{"compound": "amorphous InGaZnO4 with a low mass density of 5.53 g cm⁻³", "system": "O atom (bonded to 2 Ga and 1 Zn; 3.87 Å from the defect) at an O vacancy (charge 0; the missing O was bonded to 1 In, 1 Ga and 1 Zn; nearest metals Zn at 2.2 Å, In at 2.2 Å, Ga at 2.6 Å, Zn at 3.2 Å and Zn at 3.3 Å)", "method": "DFT (r2SCAN)", "remark": "not checked against measurements; a learned potential made the glass; it may ionize in a larger cell; with the core hole its sign may differ", "O 1s XPS binding energy shift (initial-state approximation) referenced to the mean of all O sites in the defect-free film [eV]": 0.07, "ΔEB(O 1s, initial state) with respect to the same site in the defect-free cell [eV]": -0.14}